Relaxed structures from a DFT study of interstitial Ag in Al7BN8 (Cm)

They can include metastable forms and reference structures, such as a clean host or a free molecule. Learned potentials proposed many of the starting structures, and made any amorphous part.

A periodic cell (AgAl42B6N48, atomic moments summing to 0.6 μB), relaxed in r2SCAN with forces of up to 0.28 eV/Å left:
97
Lattice="9.7657 0 0.0055 4.8829 -9.1373 0.0027 -0.0177 0 -10.5579" pbc="T T T"
Al 9.779 -6.102 -10.551
N 3.135 -0.012 -10.554
Al 9.881 -3.027 -10.542
Al 4.993 -0.03 -10.535
Al 12.25 -7.726 -9.801
Al 2.485 -4.455 -9.842
N 5.563 -7.643 -9.72
Al 7.413 -7.64 -9.686
N 5.589 -4.562 -9.739
Al 7.427 -4.564 -9.7
N 10.374 -7.603 -9.615
N 10.378 -4.591 -9.623
N 5.482 -1.566 -9.624
Al 7.37 -1.584 -9.641
Al 2.496 -1.49 -9.633
N 10.373 -1.496 -9.628
N 3.33 -3.972 -8.267
N 13.013 -8.1 -8.158
Al 5.108 -4.438 -7.966
Al 5.062 -7.733 -7.946
Ag 12.795 -6.037 -7.949
Al 4.911 -1.526 -7.853
Al 9.821 -1.538 -7.855
N 7.891 -7.704 -7.814
Al 9.8 -7.652 -7.826
N 7.885 -4.489 -7.819
Al 9.789 -4.545 -7.838
N 7.92 -1.771 -7.788
N 3.016 -1.279 -7.771
N 5.448 -6.088 -7.044
Al 7.328 -6.098 -6.986
N 10.413 -3.051 -6.992
Al 2.491 -2.962 -7.016
N 5.755 -3.009 -6.988
B 7.345 -3.044 -6.99
Al 7.371 -0.14 -7.019
N 0.852 -0.031 -6.997
B 2.452 -0.005 -6.994
N 5.534 -0.011 -6.988
N 10.388 -6.102 -6.822
B 11.723 -5.733 -6.271
N 7.851 -9.114 -5.391
N 7.858 -3.072 -5.393
Al 4.827 -6.09 -5.283
Al 9.742 -3.053 -5.276
N 3.114 -3.03 -5.273
Al 4.986 -3.041 -5.271
Al 0.088 -0.007 -5.279
Al 4.856 -0.008 -5.274
N 7.977 -0.014 -5.278
N 7.878 -6.097 -5.226
N 12.637 -6.114 -5.152
Al 9.694 -6.116 -5.087
N 5.43 -7.597 -4.374
Al 7.304 -7.605 -4.352
N 5.441 -4.59 -4.372
Al 7.313 -4.587 -4.354
Al 2.474 -1.527 -4.401
N 5.484 -1.504 -4.367
Al 7.359 -1.521 -4.388
N 10.361 -1.548 -4.375
N 10.318 -7.664 -4.31
Al 12.192 -7.73 -4.294
Al 2.443 -4.457 -4.3
N 10.32 -4.543 -4.319
Al 4.929 -7.643 -2.586
Al 4.936 -4.552 -2.585
N 3.019 -1.628 -2.581
Al 4.935 -1.538 -2.595
Al 9.817 -1.519 -2.6
N 7.905 -1.427 -2.568
N 12.782 -7.784 -2.506
Al 9.803 -7.628 -2.537
N 7.894 -7.493 -2.524
N 7.895 -4.705 -2.525
Al 9.804 -4.571 -2.543
N 3.022 -4.42 -2.517
N 5.698 -6.1 -1.778
B 2.457 -2.99 -1.765
B 7.336 -6.103 -1.741
N 10.427 -6.098 -1.717
Al 12.266 -6.1 -1.742
N 5.534 -3.041 -1.734
Al 7.37 -3.049 -1.713
N 10.571 -3.034 -1.747
B 7.341 -0.057 -1.746
N 0.653 -0.016 -1.743
Al 2.489 -0.012 -1.713
N 5.69 -0.021 -1.735
N 2.977 -2.961 -0.274
N 7.917 -6.106 -0.16
N 7.867 -0.09 -0.236
Al 5.051 -6.1 -0.019
N 12.912 -6.097 -0.008
Al 4.877 -3.056 -0.007
N 8.043 -3.05 -0.001
Al 0.007 -0.012 -0.02

A periodic cell (AgAl105B15N120, charge +3), relaxed in r2SCAN with forces of up to 0.13 eV/Å left:
241
Lattice="9.7746 -9.1373 5.2844 -9.7746 -9.1373 -5.2844 4.8652 -9.1373 -10.5552" pbc="T T T"
Al 0.007 -22.789 -13.176
Al -4.844 -16.725 -13.157
Al 0.034 -13.697 -13.162
N -1.859 -19.519 -13.105
N -1.878 -16.834 -13.104
N 0.784 -21.291 -12.312
B -2.428 -18.2 -12.306
N 0.643 -18.245 -12.287
N -4.276 -15.219 -12.294
Al -2.446 -15.214 -12.293
N 0.79 -15.236 -12.32
N 2.977 -15.319 -10.791
N 2.936 -21.318 -10.692
N -1.913 -18.257 -10.693
N -1.968 -12.201 -10.69
N 3.089 -24.37 -10.554
Al -0.025 -18.28 -10.577
Al -0.003 -15.309 -10.599
Al -4.94 -15.225 -10.581
N -1.839 -15.246 -10.563
Al -0.098 -12.179 -10.583
N 3.121 -12.201 -10.569
Al 0.133 -21.322 -10.543
N 3.108 -18.269 -10.542
Al 2.22 -13.767 -10.245
Al 2.462 -22.879 -9.659
N 5.456 -22.817 -9.653
Al 2.465 -19.76 -9.657
N 0.571 -16.782 -9.651
Al 2.446 -16.79 -9.658
Al -2.45 -16.729 -9.657
Al -2.486 -13.756 -9.687
N -4.344 -13.728 -9.666
N 0.494 -13.739 -9.72
N 5.463 -25.909 -9.65
N 0.583 -19.77 -9.643
N 5.459 -19.827 -9.644
N -4.318 -16.707 -9.64
N 5.474 -16.726 -9.618
N 5.512 -13.748 -9.593
N 0.613 -10.727 -9.642
Al 2.479 -10.706 -9.633
N 5.474 -10.645 -9.629
Ag 3.638 -13.379 -8.315
Al -0.109 -13.866 -7.957
N 7.896 -13.425 -8.02
Al 4.911 -22.854 -7.878
Al 0.052 -19.825 -7.861
Al 4.912 -19.803 -7.872
Al 9.819 -19.82 -7.864
Al -0.002 -16.804 -7.883
Al 4.89 -16.802 -7.865
Al -4.851 -13.695 -7.884
N -6.767 -10.759 -7.852
Al -4.85 -10.664 -7.886
Al 0.024 -10.66 -7.897
N 2.998 -22.963 -7.817
N 7.891 -22.714 -7.809
N 7.902 -19.967 -7.808
N 2.998 -19.656 -7.807
N 2.994 -16.811 -7.818
Al 9.847 -16.753 -7.833
N -1.906 -16.646 -7.822
N -1.965 -13.878 -7.844
Al 6.081 -13.826 -7.784
N -1.867 -10.567 -7.811
Al 5.038 -10.638 -7.834
N 3.017 -7.471 -7.81
N 7.917 -16.713 -7.71
N 3.099 -10.736 -7.674
N 0.572 -12.35 -7.099
B -7.321 -12.133 -7.065
N 0.632 -21.334 -7.008
Al 2.465 -21.32 -6.998
N 5.669 -21.329 -7.034
B 7.296 -21.348 -7.028
N 10.42 -21.334 -6.983
Al 7.345 -18.399 -6.952
N 0.792 -18.292 -7.02
B 2.396 -18.305 -6.981
N 5.507 -18.3 -6.999
N 10.573 -18.29 -7.004
N 0.535 -15.293 -7.022
N -4.116 -15.236 -7.029
B -2.511 -15.246 -7.029
N 10.359 -15.186 -7.021
N 1.968 -12.997 -7.012
N -4.257 -12.178 -7.038
Al -2.427 -12.207 -7.009
N 5.584 -12.214 -6.978
Al 7.473 -11.941 -6.962
N 0.657 -9.179 -7.01
N -4.083 -9.142 -7.032
B -2.454 -9.142 -6.986
N 5.701 -9.104 -7.006
N 5.828 -15.416 -6.912
Al 2.337 -15.246 -6.936
Al 2.491 -9.049 -6.941
B 7.285 -15.775 -6.7
B 2.769 -11.824 -6.64
N -6.796 -12.098 -5.521
N 12.737 -18.3 -5.373
N 2.94 -18.249 -5.424
N 7.877 -15.352 -5.369
N -1.968 -15.226 -5.403
N -1.921 -9.147 -5.417
N 2.942 -6.073 -5.418
N 3.098 -21.302 -5.278
Al 4.967 -21.318 -5.28
Al 0.093 -18.265 -5.264
Al 4.839 -18.284 -5.284
Al 9.783 -15.262 -5.277
Al -0.077 -15.228 -5.284
N 3.125 -15.178 -5.293
N -1.813 -12.185 -5.272
Al -4.885 -12.146 -5.326
N -6.657 -9.104 -5.296
Al -4.784 -9.12 -5.285
Al -0.022 -9.145 -5.29
Al 0.108 -6.09 -5.271
N 8.002 -18.329 -5.235
Al 9.887 -18.302 -5.25
Al 4.985 -15.242 -5.218
Al 0.031 -12.206 -5.24
Al 5.017 -12.151 -5.207
N 8.02 -12.18 -5.246
N 3.14 -11.998 -5.218
N 3.125 -9.088 -5.229
Al 5.007 -9.114 -5.246
N 0.581 -19.816 -4.379
Al 2.458 -19.815 -4.398
N 5.46 -19.776 -4.374
Al 7.328 -19.806 -4.356
Al -2.43 -16.783 -4.367
N 10.375 -16.758 -4.357
N 0.583 -16.709 -4.371
Al 2.461 -16.694 -4.378
Al 12.255 -16.727 -4.367
N -4.324 -13.662 -4.398
Al -2.447 -13.674 -4.377
N 0.602 -13.724 -4.384
Al 2.479 -13.68 -4.39
N 5.525 -13.702 -4.361
Al 7.402 -13.699 -4.365
N 10.346 -13.748 -4.368
N -4.301 -10.665 -4.381
Al -2.423 -10.683 -4.381
N 0.608 -10.656 -4.384
Al -7.268 -10.586 -4.403
Al -7.296 -7.62 -4.398
N -4.289 -7.582 -4.386
Al -2.411 -7.584 -4.407
N 0.593 -7.644 -4.373
Al 2.474 -7.601 -4.358
N 0.59 -4.541 -4.375
Al 2.47 -4.52 -4.387
Al 7.354 -16.879 -4.287
N 5.473 -16.798 -4.348
Al 7.415 -10.661 -4.335
N 5.55 -10.635 -4.33
Al 2.485 -10.511 -4.261
Al 0.043 -16.751 -2.588
Al 9.837 -16.782 -2.577
Al 4.928 -16.742 -2.574
N 3.027 -13.809 -2.551
Al 0.052 -13.688 -2.595
Al 4.948 -13.715 -2.579
Al 9.826 -13.708 -2.581
Al 0.048 -10.67 -2.59
Al -4.795 -10.607 -2.603
Al 4.955 -10.634 -2.563
Al -4.833 -7.621 -2.618
Al 0.066 -7.597 -2.594
Al 4.924 -7.629 -2.58
N -1.86 -7.488 -2.57
Al 0.063 -4.575 -2.604
N -1.883 -16.871 -2.518
N 7.919 -16.907 -2.491
N 3.016 -16.603 -2.548
N -1.873 -13.57 -2.544
N 7.916 -13.597 -2.533
N -1.864 -10.777 -2.542
N 7.918 -10.784 -2.503
N 3.029 -10.493 -2.467
N 3.012 -7.729 -2.515
N -1.86 -4.677 -2.547
N 3.012 -4.431 -2.54
N 0.801 -15.218 -1.756
B -2.432 -6.174 -1.817
Al -2.378 -2.988 -1.796
N 0.802 -3.034 -1.761
N 0.637 -18.264 -1.727
Al 2.476 -18.253 -1.734
Al -2.421 -15.205 -1.722
B 2.433 -15.214 -1.738
N 5.53 -15.231 -1.728
Al 7.371 -15.233 -1.709
N 10.572 -15.243 -1.745
B 12.196 -15.209 -1.723
B -2.449 -12.168 -1.735
N 0.641 -12.178 -1.732
Al 2.482 -12.175 -1.706
N 5.694 -12.181 -1.745
B 7.324 -12.176 -1.719
Al -2.387 -9.13 -1.718
N 0.8 -9.132 -1.744
B 2.439 -9.126 -1.701
N 5.517 -9.127 -1.698
Al 7.352 -9.139 -1.699
N 0.647 -6.08 -1.718
Al 2.488 -6.088 -1.721
N 2.963 -15.212 -0.147
N 7.846 -12.179 -0.135
N 2.955 -9.124 -0.092
Al 0.107 -15.224 0.001
Al 4.862 -15.22 -0.015
N 8.007 -15.227 0.012
Al -0.025 -12.183 -0.016
N 3.12 -12.181 0.013
Al 4.996 -12.182 0.013
Al 9.745 -12.183 -0.009
Al 0.121 -9.14 0.015
Al 4.853 -9.139 0.011
N 7.996 -9.12 0.02
Al 0.006 -6.115 -0.004
N 3.124 -6.097 0.021
Al 5.01 -6.1 0.014
Al 0.167 -3.04 -0.008
Al 2.627 -4.495 0.72
Al 2.472 -13.669 0.895
N 5.484 -13.728 0.909
Al 7.364 -13.734 0.888
Al 2.474 -10.701 0.905
N 5.485 -10.638 0.92
Al 7.365 -10.619 0.886
Al 2.485 -7.583 0.935
N 5.457 -7.641 0.939
Al 9.838 -10.631 2.681
N 7.921 -10.501 2.734
B 7.33 -9.134 3.549
Al 9.766 -9.132 5.276

A periodic cell (AgAl105B15N120, charge -1), relaxed in r2SCAN with forces of up to 0.14 eV/Å left:
241
Lattice="9.7746 -9.1373 5.2844 -9.7746 -9.1373 -5.2844 4.8652 -9.1373 -10.5552" pbc="T T T"
Al -4.876 -18.291 -15.817
Al -0.022 -19.816 -13.148
N -1.857 -16.81 -13.076
Al 0.054 -16.762 -13.128
Al -4.841 -16.72 -13.144
Al 0.062 -13.705 -13.128
N -1.912 -19.463 -12.989
N 0.914 -21.252 -12.251
N 0.643 -18.284 -12.284
B -2.44 -18.217 -12.286
N -4.245 -15.215 -12.278
Al -2.402 -15.214 -12.255
N 0.828 -15.23 -12.286
N 3.005 -21.307 -10.652
N 2.998 -15.223 -10.67
N -1.902 -12.193 -10.671
N 3.1 -24.361 -10.557
Al -0.013 -18.262 -10.567
N -1.91 -18.23 -10.645
Al -4.898 -15.219 -10.565
Al -0.004 -12.187 -10.556
Al 0.128 -21.307 -10.543
N 3.133 -18.266 -10.538
N -1.751 -15.214 -10.532
Al 0.126 -15.223 -10.535
N 3.137 -12.18 -10.533
Al 2.473 -22.87 -9.66
N -4.275 -16.713 -9.65
N 5.482 -25.909 -9.634
N 5.487 -22.819 -9.636
N 0.611 -19.761 -9.637
Al 2.493 -19.752 -9.643
N 5.517 -19.804 -9.628
N 0.624 -16.769 -9.643
Al 2.499 -16.774 -9.647
Al -2.393 -16.7 -9.64
N 5.516 -16.723 -9.612
N -4.27 -13.725 -9.65
Al -2.391 -13.73 -9.642
N 0.627 -13.678 -9.636
Al 2.507 -13.672 -9.639
N 5.527 -13.717 -9.624
N 0.608 -10.681 -9.637
Al 2.495 -10.692 -9.64
N 5.531 -10.652 -9.625
N 8.407 -12.68 -8.502
N 8.208 -17.306 -8.205
Ag 8.016 -15.11 -7.997
Al 4.937 -22.852 -7.862
Al 0.068 -19.801 -7.865
Al 4.962 -19.788 -7.854
Al 0.085 -16.732 -7.868
Al -4.808 -13.683 -7.87
Al 0.084 -13.713 -7.86
N -6.738 -10.74 -7.884
Al -4.82 -10.676 -7.859
Al 4.981 -10.652 -7.854
Al 0.068 -10.649 -7.859
N 3.017 -22.968 -7.82
N 7.92 -22.742 -7.796
N 7.909 -20.061 -7.772
Al 9.821 -19.818 -7.847
N 3.042 -19.665 -7.803
N 3.044 -16.878 -7.799
Al 4.95 -16.782 -7.82
N -1.829 -16.621 -7.809
N -1.831 -13.82 -7.806
Al 4.987 -13.69 -7.828
N 3.06 -13.576 -7.795
N 3.05 -10.784 -7.801
N -1.847 -10.533 -7.803
N 3.012 -7.479 -7.821
N -4.03 -15.227 -7.058
N 10.334 -15.203 -7.057
B -7.312 -12.134 -7.089
B 7.351 -21.353 -7.019
N 0.655 -21.315 -7.004
Al 2.496 -21.317 -7.001
N 5.693 -21.333 -7.019
N 10.434 -21.33 -6.988
Al 7.408 -18.407 -7.01
N 0.826 -18.269 -7.023
B 2.453 -18.267 -7
N 5.564 -18.283 -6.975
N 10.657 -18.326 -6.98
B -2.395 -15.225 -7.024
N 0.689 -15.225 -7.009
Al 2.527 -15.224 -6.969
N -4.233 -12.178 -6.988
Al -2.397 -12.177 -6.978
N 0.837 -12.179 -7.023
B 2.465 -12.181 -7.003
N 5.566 -12.17 -6.989
Al 7.425 -12.107 -7.047
N -4.067 -9.15 -6.992
B -2.432 -9.143 -6.969
N 0.659 -9.133 -7.003
Al 2.502 -9.134 -6.995
N 5.67 -9.091 -7.008
N 5.46 -15.261 -6.768
B 6.875 -14.915 -6.389
N -6.807 -12.114 -5.658
N 2.97 -18.265 -5.413
N 12.772 -18.278 -5.377
N -1.82 -15.234 -5.445
N 2.979 -12.184 -5.405
N -1.898 -9.139 -5.385
N 2.973 -6.091 -5.431
N 3.136 -21.319 -5.282
Al 5.015 -21.323 -5.264
Al 0.133 -18.287 -5.271
Al 4.868 -18.288 -5.267
N 8.002 -18.265 -5.257
Al 9.886 -18.272 -5.256
Al 0.053 -15.229 -5.289
Al 9.679 -15.209 -5.301
N -1.709 -12.15 -5.275
Al 0.148 -12.159 -5.268
Al 4.878 -12.171 -5.283
N 8.023 -12.18 -5.269
Al -0.002 -9.133 -5.282
N 3.136 -9.128 -5.269
Al 5.013 -9.12 -5.262
Al 0.12 -6.092 -5.267
N 3.013 -15.23 -5.184
Al -4.926 -12.197 -5.231
N -6.635 -9.156 -5.237
Al -4.76 -9.147 -5.238
N 7.706 -15.23 -5.133
Al 4.833 -15.251 -5.047
N -4.096 -13.701 -4.472
N 0.617 -19.827 -4.376
Al 2.492 -19.825 -4.404
N 5.503 -19.78 -4.357
Al 7.382 -19.78 -4.363
Al -2.3 -16.773 -4.416
N 10.345 -16.702 -4.382
Al 12.242 -16.715 -4.38
Al -2.271 -13.681 -4.422
N 10.356 -13.735 -4.372
N -4.261 -10.677 -4.354
Al -2.391 -10.695 -4.356
N 5.506 -10.677 -4.37
Al 7.388 -10.663 -4.386
N 0.634 -10.621 -4.364
Al 2.505 -10.622 -4.39
Al -7.273 -7.656 -4.354
N -4.268 -7.587 -4.353
Al -2.388 -7.586 -4.358
N 0.616 -7.632 -4.366
Al 2.497 -7.638 -4.385
N 0.611 -4.545 -4.38
Al 2.493 -4.54 -4.403
Al 7.304 -16.851 -4.265
N 5.427 -16.817 -4.279
N 0.585 -16.745 -4.343
Al 2.452 -16.749 -4.322
N 0.591 -13.71 -4.346
Al 2.458 -13.708 -4.332
N 5.441 -13.655 -4.302
Al 7.328 -13.586 -4.264
Al -7.199 -10.703 -4.313
Al -4.619 -13.51 -2.721
Al 0.06 -16.765 -2.559
Al 9.832 -16.765 -2.586
Al 0.068 -13.687 -2.562
Al 9.838 -13.688 -2.582
Al 0.092 -10.662 -2.587
N 3.048 -10.56 -2.567
Al 4.966 -10.647 -2.593
N 3.053 -7.734 -2.554
Al 0.086 -7.598 -2.583
Al 4.97 -7.619 -2.593
Al 0.083 -4.582 -2.595
N 3.047 -4.453 -2.591
N -1.855 -16.869 -2.526
N 7.914 -16.902 -2.47
Al 4.923 -16.763 -2.506
N 3.017 -16.63 -2.485
N 3.025 -13.83 -2.498
Al 4.931 -13.7 -2.523
N -1.838 -13.577 -2.526
N 7.917 -13.554 -2.47
N -1.805 -10.771 -2.519
N 7.928 -10.787 -2.527
N -1.83 -7.485 -2.519
N -1.832 -4.699 -2.525
B 2.477 -9.17 -1.76
N 0.804 -3.042 -1.78
N 0.655 -18.281 -1.709
Al 2.496 -18.295 -1.679
Al -2.416 -15.215 -1.727
N 0.817 -15.227 -1.73
B 2.444 -15.235 -1.694
N 5.535 -15.227 -1.697
Al 7.377 -15.231 -1.687
N 10.575 -15.227 -1.745
B 12.213 -15.231 -1.734
N 0.668 -12.173 -1.709
Al 2.505 -12.175 -1.697
N 5.708 -12.168 -1.716
B 7.343 -12.174 -1.692
B -2.388 -12.126 -1.69
Al -2.384 -9.138 -1.711
N 0.832 -9.133 -1.749
N 5.558 -9.137 -1.74
Al 7.395 -9.134 -1.716
B -2.41 -6.091 -1.72
N 0.683 -6.087 -1.712
Al 2.528 -6.08 -1.741
Al -2.365 -3.051 -1.705
N 3.003 -9.193 -0.268
N 2.984 -15.234 -0.112
N 7.864 -12.174 -0.103
Al 0.121 -15.229 0.023
Al 4.881 -15.23 0.025
N 8.019 -15.229 0.033
Al 0.027 -12.169 0.016
N 3.144 -12.189 0.028
Al 5.017 -12.176 0.037
Al 9.764 -12.182 -0.001
N 8.046 -9.159 0.003
Al 0.14 -9.134 0.018
Al 4.901 -9.127 -0.016
Al 0.036 -6.082 0.013
N 3.193 -6.076 0.003
Al 5.104 -6.088 -0.011
Al 0.15 -3.032 0.006
Al 2.536 -4.418 0.725
Al 2.53 -7.703 0.762
N 5.63 -7.639 0.829
Al 2.502 -13.682 0.92
N 5.505 -13.727 0.93
Al 7.386 -13.736 0.923
Al 2.536 -10.681 0.918
N 5.495 -10.624 0.929
Al 7.382 -10.617 0.922
Al 5.127 -7.743 2.6
Al 9.854 -10.647 2.688
N 7.949 -10.54 2.759
B 7.375 -9.176 3.589

A periodic cell (AgAl105B15N120, charge +4, atomic moments summing to 0.7 μB), relaxed in r2SCAN with forces of up to 0.17 eV/Å left:
241
Lattice="9.7746 -9.1373 5.2844 -9.7746 -9.1373 -5.2844 4.8652 -9.1373 -10.5552" pbc="T T T"
Al -0.021 -22.791 -13.175
Al 0.02 -16.79 -13.167
N -1.86 -19.523 -13.096
N -1.863 -16.822 -13.091
Al -4.828 -16.707 -13.149
N 0.787 -21.301 -12.311
N 0.649 -18.263 -12.274
B -2.427 -18.197 -12.286
N 0.873 -15.271 -12.251
N -4.255 -15.207 -12.28
Al -2.429 -15.205 -12.281
Al 2.075 -13.764 -11.013
N 2.976 -15.405 -10.825
N 2.955 -21.327 -10.691
N -1.908 -18.252 -10.682
N -1.938 -12.188 -10.674
N 3.104 -24.352 -10.551
Al -0.023 -18.299 -10.561
Al -4.928 -15.216 -10.57
N 3.112 -12.193 -10.594
Al 0.137 -21.326 -10.541
N 3.123 -18.307 -10.536
Al -0.004 -15.325 -10.524
N -1.823 -15.242 -10.549
Al -0.071 -12.158 -10.534
N 0.601 -13.741 -9.776
N -4.326 -13.719 -9.655
Al -2.474 -13.745 -9.68
N 5.479 -25.891 -9.639
Al 2.472 -22.874 -9.646
N 5.484 -22.811 -9.636
N 0.602 -19.779 -9.637
Al 2.48 -19.79 -9.638
N 5.485 -19.829 -9.629
N 0.589 -16.807 -9.629
Al 2.458 -16.843 -9.639
N -4.31 -16.7 -9.627
Al -2.448 -16.725 -9.646
N 5.486 -16.727 -9.63
N 5.447 -13.752 -9.604
N 0.629 -10.7 -9.608
Al 2.505 -10.694 -9.638
N 5.485 -10.629 -9.642
Ag 3.269 -13.587 -8.591
Al -0.055 -13.864 -8.019
N 7.852 -13.442 -8.015
Al 4.929 -22.845 -7.865
Al 0.059 -19.819 -7.858
Al 4.941 -19.809 -7.857
Al 0.01 -16.801 -7.868
Al 4.95 -16.819 -7.87
N -1.916 -13.863 -7.855
Al -4.845 -13.684 -7.876
Al -4.832 -10.651 -7.875
Al -0.022 -10.579 -7.892
N 3.015 -22.952 -7.806
N 7.943 -22.718 -7.791
N 7.941 -19.969 -7.789
Al 9.847 -19.813 -7.844
N 3.023 -19.674 -7.79
N 3.052 -16.915 -7.835
Al 9.851 -16.736 -7.833
N -1.881 -16.623 -7.817
Al 5.962 -13.779 -7.804
N -6.744 -10.734 -7.839
Al 5.081 -10.613 -7.848
N -1.885 -10.536 -7.803
N 3.031 -7.434 -7.804
N 7.916 -16.695 -7.713
N 3.167 -10.634 -7.705
N 1.873 -12.634 -7.253
N 0.532 -12.307 -7.11
N 0.646 -21.32 -7.003
Al 2.476 -21.324 -6.98
N 5.706 -21.328 -7.019
B 7.329 -21.336 -7.002
N 0.818 -18.285 -7.017
B 2.431 -18.345 -6.984
N 5.542 -18.306 -6.988
N 10.587 -18.268 -6.998
N 0.615 -15.261 -7.038
N -4.095 -15.219 -7.022
B -2.484 -15.232 -7.022
N 10.359 -15.173 -7.014
N -4.242 -12.17 -7.029
Al -2.415 -12.202 -7.013
N 5.577 -12.178 -6.975
B -7.313 -12.109 -7.045
Al 7.457 -11.957 -6.96
N -4.074 -9.122 -7.017
B -2.456 -9.124 -6.981
N 0.669 -9.148 -6.995
N 5.724 -9.081 -6.996
N 10.498 -21.35 -6.931
Al 7.379 -18.387 -6.943
Al 2.397 -15.48 -6.911
N 5.812 -15.392 -6.924
Al 2.504 -8.997 -6.939
B 7.281 -15.734 -6.715
B 2.81 -11.676 -6.702
N -6.784 -12.096 -5.502
N 12.751 -18.27 -5.377
N 2.964 -18.242 -5.417
N 7.87 -15.332 -5.372
N -1.936 -15.202 -5.42
N -1.914 -9.134 -5.404
N 2.955 -6.064 -5.405
N 3.119 -21.294 -5.267
Al 4.983 -21.311 -5.27
Al 4.864 -18.276 -5.276
Al 0.114 -18.248 -5.262
Al -0.047 -15.201 -5.294
N 3.134 -15.176 -5.296
Al 9.782 -15.247 -5.273
N -1.805 -12.178 -5.275
Al -4.881 -12.146 -5.317
N 3.115 -12.01 -5.295
N -6.642 -9.092 -5.28
Al -4.774 -9.109 -5.272
Al -0.016 -9.121 -5.278
N 8.023 -18.313 -5.223
Al 9.909 -18.278 -5.24
Al 5.005 -15.232 -5.218
Al 0.027 -12.172 -5.211
N 8.025 -12.173 -5.245
Al 5.011 -12.144 -5.223
N 3.129 -9.076 -5.225
Al 5.011 -9.102 -5.243
Al 0.12 -6.064 -5.25
N 0.605 -19.794 -4.379
Al 2.483 -19.807 -4.386
N 5.474 -19.768 -4.366
Al 7.334 -19.787 -4.354
Al -2.414 -16.752 -4.373
N 0.607 -16.685 -4.377
Al 12.268 -16.705 -4.363
N -4.317 -13.659 -4.388
Al -2.444 -13.667 -4.375
N 0.628 -13.698 -4.397
Al 2.503 -13.679 -4.373
N 5.52 -13.686 -4.36
Al 7.403 -13.685 -4.36
N 10.356 -13.743 -4.358
N -4.294 -10.659 -4.374
Al -2.421 -10.68 -4.384
Al -7.261 -10.582 -4.402
N 0.619 -10.634 -4.378
Al -7.284 -7.606 -4.391
N -4.279 -7.567 -4.361
Al -2.409 -7.576 -4.402
N 0.594 -7.628 -4.356
N 0.612 -4.515 -4.372
Al 2.485 -4.507 -4.375
Al 7.368 -16.857 -4.282
N 5.484 -16.784 -4.341
Al 2.485 -16.697 -4.345
N 10.385 -16.735 -4.345
Al 7.408 -10.662 -4.336
N 5.537 -10.632 -4.333
Al 2.497 -10.51 -4.269
Al 2.482 -7.59 -4.346
Al 0.057 -16.716 -2.588
Al 4.951 -16.722 -2.562
Al 9.845 -16.748 -2.566
Al 0.072 -13.675 -2.593
Al 4.969 -13.698 -2.571
Al 9.834 -13.692 -2.573
N -1.843 -10.815 -2.552
Al 0.073 -10.668 -2.582
Al -4.805 -10.622 -2.6
Al 4.966 -10.624 -2.559
Al 0.094 -7.595 -2.578
Al 4.928 -7.614 -2.566
Al -4.792 -4.548 -2.611
Al 0.075 -4.492 -2.601
N -1.79 -4.335 -2.57
N 7.927 -16.881 -2.477
N -1.869 -16.804 -2.524
N 3.041 -16.581 -2.533
N 3.049 -13.793 -2.55
N -1.855 -13.558 -2.546
N 7.923 -13.58 -2.526
N 7.925 -10.764 -2.512
N 3.043 -10.492 -2.476
N 3.013 -7.718 -2.502
N -1.864 -7.588 -2.539
N 3.022 -4.415 -2.53
N 0.824 -15.195 -1.751
N 0.666 -18.218 -1.722
Al 2.502 -18.23 -1.72
Al -2.418 -15.174 -1.715
B 2.451 -15.199 -1.729
N 5.549 -15.211 -1.712
Al 7.389 -15.204 -1.676
N 10.581 -15.222 -1.728
B 12.212 -15.191 -1.716
B -2.433 -12.194 -1.745
N 0.662 -12.171 -1.723
Al 2.505 -12.165 -1.696
N 5.708 -12.165 -1.739
B 7.341 -12.155 -1.715
Al -2.385 -9.247 -1.697
N 0.815 -9.128 -1.735
B 2.453 -9.119 -1.694
N 5.529 -9.115 -1.693
Al 7.364 -9.121 -1.706
Al 2.481 -6.065 -1.724
N 0.631 -6.047 -1.74
N 0.843 -2.986 -1.744
B -2.5 -6.616 -1.624
N 7.86 -12.142 -0.156
N 2.984 -15.2 -0.139
N 2.973 -9.122 -0.089
Al 0.008 -18.246 -0.007
Al 0.122 -15.209 0.008
Al 4.882 -15.202 -0.002
Al -0.004 -12.184 -0.005
N 3.148 -12.174 0.024
Al 5.024 -12.169 0.022
Al 9.76 -12.162 -0.006
Al 0.14 -9.152 0.024
Al 4.872 -9.129 0.021
N 8.019 -9.082 0.003
Al 0.013 -6.124 -0.024
N 3.117 -6.085 0.017
Al 5.005 -6.086 0.014
Al 0.144 -3.028 -0.004
N 8.015 -15.196 0.064
Al 2.597 -4.494 0.73
Al 2.498 -13.661 0.906
N 5.518 -13.717 0.927
Al 7.406 -13.662 0.931
Al 2.501 -10.697 0.917
N 5.513 -10.629 0.939
Al 7.393 -10.578 0.864
Al 2.5 -7.576 0.93
N 5.471 -7.624 0.939
Al 9.891 -10.582 2.681
N 7.968 -10.323 2.702
Al 7.481 -11.88 3.454
B 7.366 -9.057 3.528
